Compound  Space group  Case  Theory  Remark  Surface energy [J/m²]
YScSi  I4/mmm  (100) surface, 8.3 Å film  PBEsol  -  1.43
AuMnO₃(100) slab  P2₁/m  13.3 Å thick film  r²SCAN+rVV10  not the ground state; doubtful: it includes the strain energy of another functional's geometry  1.56
CuAuSrSi₂(100) slab  I4̄m2  6.4 Å thick film  PBEsol  -  1.13
WNb₂TaC₄(112̄0) slab  R3m  6.3 Å thick film  HSEsol  doubtful: it includes the strain energy of another functional's geometry  3.37
CdSnS2  P63mc  (11-20) surface, 9.9 Å film  HISS  doubtful: it includes the strain energy of another functional's geometry  0.14
Pd₂PtTe₆(101̄1) slab  R3̄  11.3 Å thick film  LDA  doubtful: it includes the strain energy of another functional's geometry  0.77
ordered Cd₀.₆Zn₀.₄S(100) slab  Imm2  5.9 Å thick film  PET-OMat-S (machine-learned potential)  -  0.39
GaAu₂LaSi(100) slab  P4/nmm  4.3 Å thick film  PET-MAD-S 1.6 (machine-learned potential)  -  1.16
Pd₃Co₂(101̄1) slab  R3̄m  6.9 Å thick film  SevenNet-l3i5 (machine-learned potential)  -  1.31
InPdCa₄(001) slab  C2/c  11.2 Å thick film  PBEsol  -  0.72
Co₅Fe₂Ge(100) slab  Pbam  9.7 Å thick film  PBEsol  -  2.67
Co2PtTe6  P-31m  (10-10) surface, 11.6 Å film  BEEF-vdW  doubtful: it includes the strain energy of another functional's geometry  0.71
CrB-type ScSi(100) slab  -  5.9 Å thick film  LDA  doubtful: it includes the strain energy of another functional's geometry  2.12
InPd₂Th₂(100) slab  P4/mbm  11.7 Å thick film  r²SCAN+D3(BJ)-ATM+SOC  doubtful: it includes the strain energy of another functional's geometry  1.76
Co₈Ta(101) slab  I4/mmm  9.6 Å thick film  HSE06  doubtful: it includes the strain energy of another functional's geometry  2.11
AlRh₃(100) slab  I4/mmm  5.7 Å thick film  PET-MAD-S 1.6 (machine-learned potential)  -  2.37
pyrite-type GeN₂(001) slab  Pa3̄  11.7 Å thick film  LDA  doubtful: it includes the strain energy of another functional's geometry  2.07
Co₂HfP₂(101̄1) slab  P3̄m1  13.9 Å thick film  r²SCAN+rVV10  -  1.88
GaTi₄C₂S(112̄0) slab  P6̄m2  4.7 Å thick film  r²SCAN+D3(BJ)-ATM  -  2.65
Ga₂Cu₃Pd₄(101̄0) slab  P3̄m1  7.2 Å thick film  PET-OMat-S (machine-learned potential)  -  1.40
Cu2HfS3  P21/m  (100) surface, 6.0 Å film  HSE06  -  0.25
GaPtBa(001) slab  P2₁3  10.2 Å thick film  AM05  doubtful: it includes the strain energy of another functional's geometry  0.88
Ga₂Nb₃C(001) slab  P4₁32  3.5 Å thick film  PET-OMAD-S (machine-learned potential)  -  2.56
L12 Rh₃Sc(111) slab  -  4.5 Å thick film  r2SCAN  -  2.04
ZrTiSn  P4/nmm  (001) surface, 7.7 Å film  r2SCAN  -  1.25
SnSe₃(100) slab  P2₁/m  5.6 Å thick film  HSE06  doubtful: it includes the strain energy of another functional's geometry  0.04
CaSr₄Ba₇(101̄0) slab  P3̄m1  11.7 Å thick film  HSE06  doubtful: it includes the strain energy of another functional's geometry  0.37
NiHf₂GeSi(010) slab  C2/m  3.9 Å thick film  HSE06  doubtful: it includes the strain energy of another functional's geometry  2.26
NbTi₂B₄(100) slab  Immm  7.6 Å thick film  r2SCAN  -  3.48
Ga₂ZnMgSr(100) slab  I4̄m2  4.4 Å thick film  r²SCAN+D3(BJ)-ATM  -  0.97
IrB₃(112̄0) slab  P6̄m2  4.4 Å thick film  HSE06  doubtful: it includes the strain energy of another functional's geometry  2.15
Al₂Pt₅Y(100) slab  I4/mmm  10.2 Å thick film  BEEF-vdW  doubtful: it includes the strain energy of another functional's geometry  1.67